Computed values

According to DLPNO-CCSD(T)/CBS//B3LYP-D4 plus ωB97M-V/SMD solvation with no outer waters, [Ir(H2O)6]³⁺ + C2H3N3 ⇌ [Ir(C2H3N3)(H2O)5]³⁺ + H2O in water (ligand, in any protonation state: 1,2,4-triazole) (remark: the same calculation in ωB97M-V/SMD missed its lab check; the method's mean absolute error on like measurements is 9.5 log units) has a log10 of the complex formation constant at 25 °C of 12.3.
At the LC-ωPBE-D3(BJ)/SMD//B3LYP-D4 with no outer waters level, the aqueous equilibrium [Zn(C2H3O2)2(H2O)4] + C2H3O2⁻ ⇌ [Zn(C2H3O2)3(H2O)3]⁻ + H2O (ligand, in any protonation state: acetate) (remark: the same calculation in ωB97M-V/SMD missed its lab check; the method's mean absolute error on like measurements is 10.4 log units) shows a log10 of the complex formation constant at 25 °C of 3.1.
At the ωB97M-V/C-PCM//B3LYP-D4 with no outer waters level, the aqueous reaction [In(C3H2O4)2(H2O)2]⁻ + C3H2O4²⁻ → [In(C3H2O4)3]³⁻ + 2 H2O (ligand, in any protonation state: malonate) (remark: the same calculation in ωB97M-V/SMD missed its lab check; a structure keeps a stray imaginary mode) shows a log10 of the complex formation constant at 25 °C of 18.6.
According to ωB97M-V/C-PCM//B3LYP-D4 with no outer waters, the aqueous-phase reaction of [Ru(NO3)(H2O)5]⁺ with NO3⁻ giving [Ru(NO3)2(H2O)4] + H2O (ligand, in any protonation state: nitrate) (remark: the same calculation in ωB97M-V/SMD missed its lab check) has a log10 of the complex formation constant at 25 °C of 3.1.
At the PBE0-D3(BJ)/SMD//B3LYP-D4 with 12 explicit outer waters level, the formation of [Cu(C6H18N4)(H2O)]²⁺ from [Cu(H2O)6]²⁺ and C6H18N4 with release of 5 H2O in aqueous solution (ligand, in any protonation state: triethylenetetramine) (remark: the same calculation in ωB97M-V/SMD missed its lab check; the method's mean absolute error on like measurements is 3.3 log units) shows a log10 of the complex formation constant at 25 °C of 30.2.
According to PBE0-D3(BJ)/SMD//B3LYP-D4 with no outer waters, the aqueous equilibrium [Ce(H2O)9]⁴⁺ + SO4²⁻ ⇌ [Ce(SO4)(H2O)7]²⁺ + 2 H2O (ligand, in any protonation state: sulfate) (remark: the same calculation in ωB97M-V/SMD missed its lab check; the method's mean absolute error on like measurements is 10.0 log units) has a log10 of the complex formation constant at 25 °C of 22.8.
At the ωB97M-V/SMD//B3LYP-D4 with no outer waters level, the aqueous reaction [Fe(C6H4O2)2(H2O)2]⁻ + C6H4O2²⁻ → [Fe(C6H4O2)3]³⁻ + 2 H2O (ligand, in any protonation state: catecholate) (remark: this method missed its lab check; the method's mean absolute error on like measurements is 9.3 log units) shows a log10 of the complex formation constant at 25 °C of 20.2 and a ΔrG⦵(25 °C) of -115.3 kJ mol⁻¹.
According to r2SCAN-D4/SMD//B3LYP-D4 with 12 explicit outer waters, the complexation reaction [Al(H2O)6]³⁺ + C8H4O4²⁻ = [Al(C8H4O4)(H2O)4]⁺ + 2 H2O in water (ligand, in any protonation state: phthalate) (remark: the same calculation in ωB97M-V/SMD missed its lab check; the method's mean absolute error on like measurements is 2.9 log units) has a log10 of the complex formation constant at 25 °C of 5.9.
According to ωB97M-V/C-PCM//B3LYP-D4 with no outer waters, the complexation reaction [Fe(H2O)6]³⁺ + C7H4O3²⁻ = [Fe(C7H4O3)(H2O)4]⁺ + 2 H2O in water (ligand, in any protonation state: salicylate) (remark: the same calculation in ωB97M-V/SMD missed its lab check) has a log10 of the complex formation constant at 25 °C of 53.6.
At the r2SCAN-D4/SMD//B3LYP-D4 with no outer waters level, the aqueous equilibrium [Au(C2H5NO2)(OH)(H2O)2]²⁺ + C2H4NO2⁻ ⇌ [Au(C2H4NO2)2]⁺ + 3 H2O (ligand, in any protonation state: glycinate) (remark: the same calculation in ωB97M-V/SMD missed its lab check; the method's mean absolute error on like measurements is 10.1 log units) shows a log10 of the complex formation constant at 25 °C of 37.1.
At the r2SCAN-D4/SMD//B3LYP-D4 with no outer waters level, the aqueous-phase complex formation equilibrium [Ir(H2O)6]³⁺ + C2H2N3⁻ ⇄ [Ir(C2H3N3)(OH)(H2O)4]²⁺ + H2O (ligand, in any protonation state: 1,2,4-triazole) (remark: the same calculation in ωB97M-V/SMD missed its lab check; the method's mean absolute error on like measurements is 10.1 log units) shows a log10 of the complex formation constant at 25 °C of 30.7.
According to r2SCAN-D4/SMD//B3LYP-D4 with 12 explicit outer waters, the aqueous equilibrium [Bi(C2H5NO2)(OH)(H2O)3]²⁺ + C2H4NO2⁻ ⇌ [Bi(C2H4NO2)2(H2O)4]⁺ (ligand, in any protonation state: glycinate) (remark: the same calculation in ωB97M-V/SMD missed its lab check; the method's mean absolute error on like measurements is 2.9 log units) has a log10 of the complex formation constant at 25 °C of 6.5.
According to ωB97M-V/SMD//B3LYP-D4 with 12 explicit outer waters, [La(H2O)9]³⁺(aq) + C10H12N2O8⁴⁻(aq) ⇌ [La(C10H12N2O8)(H2O)3]⁻(aq) + 6 H2O (ligand, in any protonation state: ethylenediaminetetraacetate) (remark: this method missed its lab check; the method's mean absolute error on like measurements is 2.5 log units) has a log10 of the complex formation constant at 25 °C of 27.8 and a ΔrG⦵(25 °C) of -158.5 kJ mol⁻¹.
At the PBE0-D3(BJ)/SMD//B3LYP-D4 with 12 explicit outer waters level, the reaction of [Cu(C2H4NO2)(H2O)4]⁺ with C2H4NO2⁻ in water yielding dissolved [Cu(C2H4NO2)2(H2O)2] plus 2 H2O (ligand, in any protonation state: glycinate) (remark: the same calculation in ωB97M-V/SMD missed its lab check; the method's mean absolute error on like measurements is 3.3 log units) shows a log10 of the complex formation constant at 25 °C of 9.7.
According to ωB97M-V/SMD//B3LYP-D4 with 12 explicit outer waters, the complexation reaction [Co(C3H2O4)(H2O)4]⁺ + C3H2O4²⁻ → [Co(C3H2O4)2(H2O)2]⁻ + 2 H2O in water (ligand, in any protonation state: malonate) (remark: this method missed its lab check; the method's mean absolute error on like measurements is 2.5 log units; a structure keeps a stray imaginary mode) has a log10 of the complex formation constant at 25 °C of 7.2 and a ΔrG⦵(25 °C) of -41.1 kJ mol⁻¹.
According to ωB97M-V/SMD//B3LYP-D4 with 12 explicit outer waters plus a DLPNO-CCSD(T) correction found without them, the formation of [Pt(C2H7NO)2]²⁺ from [Pt(C2H7NO)(H2O)2]²⁺ and C2H7NO with release of 2 H2O in aqueous solution (ligand, in any protonation state: ethanolamine) (remark: the same calculation in ωB97M-V/SMD missed its lab check; the method's mean absolute error on like measurements is 2.3 log units) has a log10 of the complex formation constant at 25 °C of 14.1.